formula  symmetry  system  theory  result
Cd0.75Zn0.25GeP2  I-42d  random alloy  DFT-HSE06  calculated bandgap bowing coefficient b 0.44 eV
Cs2IrCl6  #225  -  r²SCAN+rVV10  average Bader volume of Cs 34.5 Å^3; average Bader volume of Ir 14.0 Å^3; average Bader volume of Cl 28.9 Å^3
Rb2AuSbBr6  P1  -  r²SCAN+rVV10  electric field gradient (EFG) Vzz at gold nuclei -35.5 ×10²¹ V/m²; Au-site field-gradient asymmetry parameter 0.25; size of the Au NMR quadrupolar coupling CQ 469 MHz; highest ν_NQR(Au) 237 MHz
RbTlIrF6  P-31c  -  DFT-r2SCAN  calculated fundamental gap including spin–orbit effects 0.71 eV